Simulation summary

r2SCAN run on tetragonal K2ClBr in P4/mmm finished: mean atomic volume = 33.7 Å3/atom